## Li$_{3}$Cr$_{3}$SiO$_{8}$ (No. 3)
PBE+U results
lattice constant a: 5.034 Å
lattice constant b: 5.791 Å
lattice constant c: 5.124 Å
β of the conventional cell: 107.6 °